DFT results

Formula; Space group; Method; Result; measured
Lu2Hf3N6; C2/m; PBEsol; "ρ_calc 11.22 g/cc; E_compound − E_competing phases 44 meV per atom"; -
Pt₃InGe₅; No. 44; r2SCAN; "ρ_calc 10.50 g/cc; E_compound − E_competing phases 50 meV per atom; cohesive energy 4.65 eV per atom; D(EF) 0.28 per eV per atom"; -
KSc₁₈B₃₀Sb₆; No. 162; r2SCAN; "ρ_calc 4.23 g/cc; E_compound − E_competing phases 68 meV per atom; cohesive energy 5.80 eV per atom; D(EF) 0.35 per eV per atom"; -
Gd3Al5O12; Ia-3d; r2SCAN; "ρ_calc 5.98 g/cc; E_compound − E_competing phases -7 meV per atom; cohesive energy 6.72 eV per atom"; density = 5.95 g/cm³ (garnet)
KBa₅BiZn₃Ge₅O₂₁; No. 4; r2SCAN+U; "ρ_calc 5.08 g/cc; E_compound − E_competing phases 35 meV per atom"; -
MgIn₂Te₄; No. 112; r2SCAN+rVV10; "ρ_calc 5.15 g/cc; E_compound − E_competing phases -8 meV per atom; cohesive energy 3.05 eV per atom"; MgIn2Te4 (β-Cu2HgI4 type, I-42m): density = 5.39 g/cm³
LuSiBO₅; No. 14; r2SCAN; "ρ_calc 5.97 g/cc; E_compound − E_competing phases 11 meV per atom; cohesive energy 6.88 eV per atom"; -
Sc2Ge2Te5; P-3m1; r2SCAN+rVV10; "ρ_calc 5.65 g/cc; E_compound − E_competing phases 72 meV per atom; cohesive energy 3.99 eV per atom"; -
W₃TeSe₅; No. 36; r2SCAN+rVV10; "ρ_calc 9.18 g/cc; cohesive energy 5.09 eV per atom"; -
La₂Mo₂O₉; No. 36; r2SCAN+U; "ρ_calc 5.48 g/cc; E_compound − E_competing phases 103 meV per atom"; -
Cu2CdGe5S12; I-4; r2SCAN; "ρ_calc 3.76 g/cc; E_compound − E_competing phases 29 meV per atom; cohesive energy 3.59 eV per atom"; -
Y₄ON₃; No. 123; r2SCAN; "ρ_calc 5.96 g/cc; E_compound − E_competing phases 21 meV per atom; cohesive energy 6.50 eV per atom; D(EF) 0.15 per eV per atom"; -